Computed values

r2SCAN on r2SCAN+rVV10 geometries predicts that a surface Hf atom (bonded to 7 O, and to Br of the adsorbate; 2.2 Å below the adsorbate-free surface's top heavy atom; one of 2 alike) beside intact adsorbed SiBr4 on hydroxylated monoclinic HfO2(-111), with 2.3 terminal OH and 2.3 bridging OH per nm² (coverage 0.76 per nm²) (remark: partly dissociated, with a bond stretched by over 18%; at best metastable, as a reacted form is lower) has a ground-state QTAIM charge of Hf of 2.65 e, a Bader charge of Hf with the core hole (hole charge included) of 2.78 e and a range of initial-state Hf 4f7/2 core-level shifts among like atoms (max − min) of 0.18 eV. harmonic transition-state theory on rev-vdW-DF2 gives the reaction Ti(N(CH3)2)4* → Ti(CH3NCH2)(N(CH3)2)3* + H* on Si-terminated C54-TiSi2(111) precovered with 13.2 H per nm² (1.82 nm² cell) (remark: this method missed its lab check on clean surfaces' barriers; the surface itself rearranges; the layer rearranges into a lower form than its reference; the layer has a lower arrangement that the search missed; counts from the reactant's rearranged layer; the search may have missed a lower arrangement of the layer; may include a further rebuilding of the surface; may be too fast, as any rise to the separated fragments isn't counted) a log₁₀ of the forward rate constant k_f (s⁻¹) at 200 °C of -1.2, a log₁₀ of the forward rate constant k_f (s⁻¹) at 300 °C of 0.8 and a log₁₀ of the forward rate constant k_f (s⁻¹) at 400 °C of 2.2. harmonic transition-state theory on optB88-vdW//rev-vdW-DF2 gives the reaction SiH4* + Cl* → SiH3* + HCl* on Ni/Si-terminated NiSi(111) precovered with 6.9 Cl per nm² (1.16 nm² cell) (remark: the same calculation in rev-vdW-DF2 missed its lab check on clean surfaces' barriers; the layer rearranges into a higher form than its reference, and a lower one may exist; the surface itself rearranges; DFT didn't follow the whole path) a log10 of the forward rate constant in s⁻¹ at 200 °C, per site at unit coverages of -5.0, a log10 of the forward rate constant in s⁻¹ at 300 °C, per site at unit coverages of -2.1 and a log10 of the forward rate constant in s⁻¹ at 400 °C, per site at unit coverages of 0.1. r2SCAN with a full core hole gives an O atom (neighbours Ga at 1.85 Å (which has 4 O), Ga at 1.95 Å (4 O), Ga at 1.97 Å (4 O); 2.09 Å from the defect) at an O vacancy (charge +2; the missing O was bonded to 2 Ga and 1 Zn; nearest metals Ga at 1.9 Å, Zn at 2.3 Å, Ga at 2.6 Å, Zn at 3.2 Å and Zn at 3.2 Å) in amorphous In-Ga-Zn oxide (In:Ga:Zn = 1:2:1) (1 eV broadening, energy scale calibrated to ZnO's measured peak) (remark: not checked against measurements; a learned potential made the glass) a σ_peak (O K-edge absorption, 1st of 3 peaks) of 1.22 Mb, a σ_peak (O K-edge, 2nd of 3 peaks) of 0.84 Mb and an O K-edge absorption cross section at the 3rd of 3 peaks of 0.59 Mb. r2SCAN+rVV10 gives the band of the Si-O stretch of O bonded to Ru and Si (one mode per cell) at the reacting site before the step O-Ru(C5H5)* + H2O + H2O → O-Ru(OH)* + CpH + H2O (earlier: RuCp2 binds at O-H and loses Cp as CpH) on α-cristobalite SiO2(101) with 4.9 single silanols per nm² (1.6 nm² cell) an average bond length for the stretching mode of 1.592 Å, a bond-parallel Cartesian force constant k_∥ between the two bonded atoms of 31.0 eV/Å² and a proportion of the band due to the named motion of 79 %. RPBE + defect scattering theory gives the N interstitial paired with an Al vacancy in Al₃Ta (space group I4/mmm, tetragonal) (V_Al at Wyckoff 4d, D0₂₂ (Al3Ti-type)) (remark: not checked against measurements; only the initial slope, as a whole at.% may add far less; spin-orbit coupling would change it) a direction-averaged residual resistivity per atomic percent in the dilute limit of 196 μΩ cm per at.%. HSE06-D3(BJ)//r2SCAN+rVV10 gives the reaction Al(SCH3)3* + 3 H* (on O) → Al vacancy holding 3 H + Al(SCH3)3(g) at a top Al atom (originally bonded to 3 O) on bare α-Al2O3(0001) (1.37 nm² cell) (remark: not checked against measurements) a desorption energy of the etching product of 7.03 eV. HISS gives an Ga3≡N• dangling bond near the Al₂SiO₅/GaN(0001) interface (1.1 Å into the GaN from interface 2, the N face, (000-1), of GaN against Al2SiO5, total charge 0, reaction: N• + H2 → N-H + H) (remark: one path at one site in one model; the dangling bond's spin starts on another atom; not checked against measurements) a reaction energy from isolated reactants to isolated products of -0.36 eV. r2SCAN on HSE06 geometries gives Ni on Si's site in Si2N2O (space group Cmc21) (charge -2, spin 1, about C1 symmetry, nucleus: Ni with 1 O at 1.88 Å and 3 N at 1.93 to 1.96 Å, part of the defect and with the most spin) (remark: transition-metal guests' couplings missed their lab check; the orbital term is left out, and may be large) a dipolar hyperfine parameter T for ⁶¹Ni (A_∥ = A_iso + 2T) of 8.04 MHz. r²SCAN predicts that an In atom (bonded to 5 O; 3.56 Å from the defect) at an O vacancy (charge +2; the missing O was bonded to 3 In and 1 Ga; nearest metals In at 2.1 Å, Ga at 2.2 Å, In at 2.3 Å, In at 2.6 Å and Ga at 3.4 Å) in amorphous indium-gallium oxide (1:1 In:Ga) (remark: not checked against measurements; a learned potential made the glass; without the cell's charged background, about 0.2 eV higher per unit of positive charge; with the core hole its sign may differ) has an initial-state In 1s binding energy relative to the average for indium in the defect-free film of 0.30 eV and an initial-state indium 1s core-electron binding energy minus that of the same atom without the defect of 0.32 eV. r²SCAN gives V on Ta's site in Ta4N3 (space group I4/mmm) (vacancy-ordered rock-salt structure, the lowest of the inequivalent sites) (remark: not checked against measurements; the ideal crystal is unstable in this method) a solution energy of V relative to bulk V and bulk Ta of -0.24 eV. DD-r2SCAN gives an O-for-C substitution paired with a Sc-for-Si substitution in 4H-SiC (space group P6₃mc, hexagonal) (hk configuration, C(h) and Si(k) sites, total magnetic moment 0 μ_B for q = +1 and 1 μ_B for q = 0) a (+/0) donor level above the valence band of 2.57 eV and a donor ionization energy (+/0) of 0.93 eV. r2SCAN+rVV10 gives a 4-atom W cluster on Si(111), with one CH3 on each top Si atom (lowest form found, unreacted with the surface) (remark: this method missed its lab check; the intact adatom is only metastable; rests on an intact structure that is metastable against reacting with the surface; the program warned about an electronic state) an island binding energy per atom with respect to well-separated adatoms (> 0 if bound) of 3.31 eV. LAK on r2SCAN geometries predicts that a Ga atom (bonded to 4 O; 3.56 Å from the defect) at an O vacancy holding two H (charge +2; as one H on metal and a hydroxyl; the missing O was bonded to 3 Ga; nearest metals Ga at 1.8 Å, Ga at 1.9 Å, Ga at 2.3 Å, Ga at 3.0 Å and Ga at 3.7 Å) in amorphous Ga₂O₃ (a-Ga₂O₃) (remark: such values missed their lab check; a learned potential made the glass) has a ⁷¹Ga quadrupolar coupling constant C_Q of 36.6 MHz. r²SCAN gives Pb-doped GaN (P63mc, 1.39% of Ga sites substituted, 6.1×10²⁰ cm⁻³) (neutral dopants arranged periodically, fixed undoped r2SCAN cell, without spin-orbit interaction) (remark: not checked against measurements; its carriers are neither clearly free nor bound) a calculated majority-spin in-gap impurity band centroid above the valence band edge of 1.96 eV, a calculated E_bottom(in-gap impurity band, majority spin) − E_V of 1.73 eV, a calculated height of the majority-spin in-gap dopant band top above the VB edge of 2.02 eV, an occupancy of the majority-spin in-gap impurity band of 99 %, a dopant (Pb) contribution to the spin-majority defect band in the gap of 30 % and a weight of the majority-spin in-gap impurity band on the neighbors of Pb of 51 %. PBEsol on rescaled r2SCAN geometries predicts that a freestanding [110]-oriented nanowire, 0.45 nm in diameter, of ScAl (space group Pm3̄m, cubic) (4 atoms/cell, cell formula Al₂Sc₂, 300 K, I ∥ wire axis) (remark: not checked against measurements; functionals differ widely on its moments; gapped, so only thermal carriers conduct and the value is very unsure) has a G_ball of 0.0451 G₀, an area-specific ballistic conductance G_bal/A of 0.0221 ×10¹⁵ S/m², a Sharvin conductance per unit area relative to the bulk value of 0.0578 and a conductivity relative to bulk at the same constant relaxation time of 0.0140. ωB97M-V//ωB97X-D3(BJ) gives the gas-phase dissociation Cr(CO)5(N2)⁺ → Cr(CO)5 + N2⁺ (remark: not checked against measurements; far from the other functionals) a 0 K dissociation energy of 9.32 eV. one-shot HSE06 on r2SCAN+rVV10 orbitals and geometries predicts that a free-standing (110) film of 2 cation layers cut from rutile (P42/mnm) SnO2 (bare) (remark: not checked against measurements; the k-mesh can miss a band edge) has an electron affinity from the bulk CBM, averaged over both surfaces of 6.33 eV. r2SCAN+rVV10//rev-vdW-DF2 predicts that the dissociation of adsorbed MoO₂F₂ into adsorbed MoO₂F and F on B-precovered Mo(110) (23.2 B atoms per nm²) (slab area 1.12 × 10⁻¹⁴ cm² per cell) (remark: the same calculation in rev-vdW-DF2 missed its lab check on clean surfaces' barriers; the barrier may be far too high, as the path may not begin at the reactant's lowest pose; the barrier may be far too high, as the top wasn't joined to the reactant; no saddle, as the path falls straight to the products) has a proposed-path barrier height above the adsorbed initial state of 0.36 eV and a highest energy on the proposed pathway, relative to the vapour-phase reactant of -1.62 eV. HSE06 predicts that a F-for-O substitution paired with a N-for-O substitution in zircon (ZrSiO₄) (charge +1, spin 1/2, about Cs symmetry, nucleus: Zr with 6 O at 2.05 to 2.25 Å, 1 N at 2.30 Å and 1 F at 2.34 Å, 2.3 Å from the atom with the most spin) (remark: the isotropic part lacks core polarization) has an axial hyperfine parameter b of ⁹¹Zr (defined by A∥ = a + 2b) of 0.57 MHz. r2SCAN molecular dynamics predicts that the recoil ejection of H from the surface of surface obtained by adding 3.1 HCl units per nm² to clean Ge(100) with p(2×2) dimer buckling (single recoil event of 3.32 eV, H knocked outward at 0° to the surface normal, starting 0.52 Å below the highest atom, 1 H-Ge bond to the substrate, 1.28 nm² supercell at 0 K) has a potential energy change at 2.27 fs of 1.06 eV, a potential energy change at 5.33 fs of 2.32 eV, a potential energy change at 9.97 fs of 2.84 eV and a potential energy change at 16.59 fs of 3.04 eV. RPBE gives a single Mn adatom on bare TiC(100) (unreacted with the surface) (remark: the same calculation in r2SCAN+rVV10 missed its lab check) a binding energy relative to the free atom (positive = bound) of 1.53 eV. HSE06 gives a Ge-for-Zr substitution paired with a Hf-for-Zr substitution in monoclinic ZrO₂ (charge -1, spin 1/2, about C1 symmetry, nucleus: Ge with 3 O at 1.84 to 1.87 Å, part of the defect and with the most spin) (remark: this charge is never the stable one; the isotropic part lacks core polarization) a ⁷³Ge principal hyperfine coupling constant of smallest magnitude of -1058 MHz, a germanium-73 hyperfine tensor eigenvalue with the middle absolute value of -1059 MHz and a principal component of A(⁷³Ge) with the largest absolute value of -1106 MHz. r2SCAN+rVV10 predicts that substrate-free 1L 2H-WTe₂ with one Cl adatom (remark: not checked against measurements) has a formation enthalpy of the neutral defect with respect to Cl₂(g) of -0.09 eV. r²SCAN predicts that a free-standing 4.02 nm thick (0001) film of Re (space group P63/mmc) (18 atomic layers) (remark: not checked against measurements) has a per-atom excess energy E_exc vs. bulk (0 K) of 0.125 eV/atom and an excess energy per unit nominal surface area at 0 K of 2.74 J/m^2. LAK on r2SCAN geometries predicts that GaSb (F-43m) with Si on 1.56% of the Sb sites (2.7×10²⁰ cm⁻³) (periodic array of neutral dopants, at the undoped r2SCAN+rVV10 lattice, no spin-orbit coupling) (remark: the same calculation in HSE06 missed its lab check) has a Burstein–Moss shift of the undoped host at the same hole concentration in the rigid-band approximation of 0.319 eV, an optical effective mass of the undoped host at the same hole concentration in the rigid-band approximation of 0.310 m_0 and an unscreened ħω_p (undoped host, rigid bands, same hole concentration) of 1.10 eV. HSE06 (relaxed in HSE06) predicts that hydrogen interstitial defect in a-In-Ge-O, In/Ge = 5/1 (mean over sites, E_F = E_CBM, vs. ½H₂) (remark: a learned potential made the glass; not checked against measurements) has an E_f (q = +1) of -1.12 eV and a DFE in charge state -1 (hydride only in charge state -1) of 1.41 eV. LAK on r2SCAN+rVV10 geometries gives 2H-stacked WSe₂ (P63/mmc) in which osmium substitutes for 4.17% of the tungsten atoms (impurity density 6.7×10²⁰ cm⁻³) (bulk vdW solid, neutral dopant array, undoped-host lattice parameters from r2SCAN+rVV10, site point group mm2, SOC off) (remark: not checked against measurements) a K→H conduction valley energy at fraction 0.25 relative to the conduction band edge (undoped host) of 0.262 eV, a shift on doping of the conduction valley located 0.25 of the way from K to H relative to the conduction band minimum of 0.032 eV, a K valley depth below the valence band maximum (undoped host) of 0.222 eV and a doped-minus-undoped depth of the valence valley at K below the valence band edge of -0.036 eV. r²SCAN predicts that Ti at the coincidence interface of Mo(110) with Ti(0001) (most stable site, one solute atom per 1.05 nm², matched at 15:14 surface cells, rotated by 0.4°, Ti strained by 1.4% and -0.6%) (remark: an idealized interface, with no sites tried inside the Ti; the partner has distorted; a lower, rearranged form isn't counted) has a d_min(Ti-Mo) at the Ti solute of 2.71 Å, a q_Bader of the Ti solute of 1.19 e, a Hirshfeld magnetic moment on the Ti solute atom of 0.00 μB and a Voronoi atomic volume of segregated Ti of 15.7 Å^3. optB88-vdW//rev-vdW-DF2 gives H transfer to the surface (SiH₃CH₃* → SiH₂CH₃* + H*) on the Si-terminated Mo₃Si(110) slab with a preadsorbed C layer of 11.1 atoms nm⁻² (slab area 1.35 × 10⁻¹⁴ cm² per cell) (remark: not checked against measurements; the surface itself rearranges; the layer rearranges into a lower form than its reference; an adsorbed state may be short-lived; it may split as it lands; the layer has a lower arrangement that the search missed; may include a further rebuilding of the surface) a reaction energy relative to isolated adsorbed species, without coadsorbate interactions of -0.73 eV. RPBE//rev-vdW-DF2 predicts that the reaction NiCp(NO)* → Ni(cyclo[CCHCHCHCH])(NO)* + H* on Si-terminated NiSi2(111) precovered with 2.6 N(CH3)2 per nm² (1.15 nm² cell) (remark: the barrier may be too low, as DFT didn't follow the whole path; the reactant is unbound in this method, so this means little) has an activation energy from the adsorbed reactant of 1.83 eV. r²SCAN predicts that a B-for-Al substitution paired with a Mg-for-Al substitution in wurtzite AlN (charge 0, Cs symmetry, atom: the defect's B, with 3 N as neighbours) has an on-site force constant along the stiffest axis (all other atoms fixed) of 32.4 eV/Å², a self-force constant along the middle principal axis with the rest of the lattice frozen of 24.7 eV/Å² and a smallest eigenvalue of the on-site force-constant matrix with all other atoms held fixed of 17.1 eV/Å².